Simulation summary

rev-vdW-DF2 run on AgCa₂Cd [Fm3̄m] finished: formation energy = -0.35 eV per atom
hybrid DFT (HSE06) run on GeSi₃TaW [Cm] finished: formation energy = -0.32 eV per atom
DFT (r2SCAN) run on Be₂Hg₂S₅Zn [I4̄m2] finished: formation energy = -0.71 eV per atom
DFT (r2SCAN) run on MoNb₄Ta₂W₅ [Cm] finished: formation energy = -0.05 eV per atom
DFT (LDA) run on BiF₆Sb [Amm2] (remark: doubtful: it includes the strain energy of another functional's geometry) finished: formation energy = -2.57 eV per atom
PET-MAD-S 1.6 (machine-learned potential) run on AlBi₂Tl [I4̄2d] finished: formation energy = 0.09 eV per atom
optB88-vdW run on CdK₂S₄Sn [I4̄] finished: formation energy = -1.02 eV per atom
DFT-PBEsol run on GeLiNbOs [F4̄3m] finished: formation energy = -0.38 eV per atom